With PBEsol at r2SCAN's lattice, we obtain for a nitrogen–hydrogen defect pair (N_O–H_i) in monoclinic HfO2 [P2_1/c] (charge +2, at a 3-fold site of O, C1 symmetry, local vibrational mode: the 3rd highest of 3, mainly a stretch of O-N) (remark: its lab check passed, but had no case like this) a wave number within the harmonic approximation of 878 cm⁻¹.